- ordered In0.5Ga0.5P (space group No. 8): r²SCAN mean bond length between the P site and its 4 nearest neighbours 2.462 Å
- Sn2Ga2Zn2Sb5P (space group No. 5): r²SCAN mean bond length between the P site and its 4 nearest neighbours 2.541 Å
- Al2Ga2InP5 (space group No. 8): r²SCAN mean bond length between the P site and its 4 nearest neighbours 2.405 Å